{"compound": "polar Pca2₁ phase of HfO₂ with 6.25 cat.% Lu and compensating vacancies on 1.56% of O sites", "system": "(111) thin film under -2% epitaxial strain, equal biaxial, one Hf₃₀Lu₂O₆₃ SQS supercell, single-domain, Cartesian 1 along the longest lattice vector of the polar cell, 3 along +P with fluorite as the zero of polarization", "method": "DFT-LDA", "remark": "not checked against measurements", "elastic constant C11 [GPa]": 448, "elastic constant C22 [GPa]": 417, "elastic constant C33 [GPa]": 402, "elastic constant C23 [GPa]": 150, "elastic constant C13 [GPa]": 159, "elastic constant C12 [GPa]": 198}
{"compound": "polar Pca2₁ phase of ZrO₂ with 3.12 cat.% Zn and compensating vacancies on 1.56% of O sites", "system": "(001) thin film under +2% epitaxial strain, equal biaxial, one Zr₃₁ZnO₆₃ SQS supercell, single-domain, Cartesian 1 along the longest lattice vector of the polar cell, 3 along +P with fluorite as the zero of polarization", "method": "r2SCAN+rVV10", "remark": "not checked against measurements", "elastic constant C11 [GPa]": 243, "elastic constant C22 [GPa]": 348, "elastic constant C33 [GPa]": 342, "elastic constant C23 [GPa]": 107, "elastic constant C13 [GPa]": 73, "elastic constant C12 [GPa]": 72}
{"compound": "polar orthorhombic (Pca21) Hf0.5Zr0.5O2 with Ta on 12.5% of the cation sites and N on 6.25% of the anion sites", "system": "stress-free, one quasi-random Hf14Zr14Ta4O60N4 cell, single domain, axis 1 the long one and 3 along the polarization as counted from fluorite", "method": "HSE06 hybrid DFT", "remark": "not checked against measurements", "elastic constant C11 [GPa]": 368, "elastic constant C22 [GPa]": 423, "elastic constant C33 [GPa]": 421, "elastic constant C23 [GPa]": 138, "elastic constant C13 [GPa]": 104, "elastic constant C12 [GPa]": 136}
{"compound": "polar Pca2₁ phase of ZrO₂ with 12.5 cat.% Sc and compensating vacancies on 3.12% of O sites", "system": "(001) thin film under 0% epitaxial strain, equal biaxial, one Zr₂₈Sc₄O₆₂ SQS supercell, single-domain, Cartesian 1 along the longest lattice vector of the polar cell, 3 along +P with fluorite as the zero of polarization", "method": "r2SCAN+rVV10", "remark": "not checked against measurements", "elastic constant C11 [GPa]": 312, "elastic constant C22 [GPa]": 389, "elastic constant C33 [GPa]": 399, "elastic constant C23 [GPa]": 134, "elastic constant C13 [GPa]": 103, "elastic constant C12 [GPa]": 141}
{"compound": "polar orthorhombic (Pca21) HfO2 with Sc on 12.5% of the cation sites and W on 6.25% of the cation sites", "system": "stress-free, one quasi-random Hf26Sc4W2O64 cell, single domain, axis 1 the long one and 3 along the polarization as counted from fluorite", "method": "r2SCAN meta-GGA", "remark": "not checked against measurements", "elastic constant C11 [GPa]": 314, "elastic constant C22 [GPa]": 381, "elastic constant C33 [GPa]": 386, "elastic constant C23 [GPa]": 119, "elastic constant C13 [GPa]": 83, "elastic constant C12 [GPa]": 113}
{"compound": "GaN (wurtzite), Be content 16.7% and Ge content 16.7% of cation sites", "system": "unstressed single-domain crystal, disorder represented by a single Ga₃₂Be₈Ge₈N₄₈ quasirandom cell", "method": "r2SCAN meta-GGA", "remark": "not checked against measurements", "elastic constant C11 [GPa]": 362, "elastic constant C12 [GPa]": 121, "elastic constant C13 [GPa]": 90, "elastic constant C33 [GPa]": 398, "elastic constant C44 [GPa]": 103}